Calculated properties

When breakdown of CH3C already adsorbed on molybdenum (110) into CH3* and adsorbed C is calculated with non-spin-polarized r2SCAN+rVV10//rev-vdW-DF2 in VASP (remark: the same calculation in rev-vdW-DF2 missed its lab check; these minima needn't be the lowest), the forward Eb with the local minimum just ahead of the TS on the path as initial state is 1.505 eV and the reverse barrier from the local minimum just after the transition state is 1.370 eV.
We ran non-spin-polarized r2SCAN+rVV10//rev-vdW-DF2 in VASP on the reaction cyclo[C(CH2CH3)CH2CH2CH2CH2CH2]* → cyclo[C(CH2CH3)CH2CH2CH2CH2CH]* + H* on Ru(10-11) (remark: the same calculation in rev-vdW-DF2 missed its lab check; these minima needn't be the lowest) and found that its forward Eb with the local minimum just ahead of the TS on the path as initial state is 0.011 eV and its reverse barrier from the local minimum just after the transition state is 0.559 eV.